Simulation summary

With r²SCAN+rVV10, we obtain for NiAs-type MgTe (space group P63/mmc) a κ$_L$ along a at 300 K (BTE, r2SCAN) of 2.52 W m-1 K-1, a lattice thermal conductivity along the b axis at 300 K (BTE, r2SCAN) of 2.52 W m-1 K-1, a c-axis κ$_{lat}$ at 300 K from first-principles Boltzmann transport (r²SCAN) of 3.75 W m-1 K-1, a r2SCAN BTE mean free path Λ$_{50}$ at 50% thermal conductivity accumulation at 300 K of 14.0 nm, a κ$_L$ (avg., isotopically pure, 300 K, r2SCAN-BTE) of 2.97 W m-1 K-1 and a 4-phonon to total scattering rate ratio for heat-carrying modes (phonon BTE, r2SCAN, 300 K) of 8.1 %. With HSE06, we obtain for Rb$_2$Mn$_3$S$_4$ (space group No. 72) a computed energy band gap of 3.43 eV.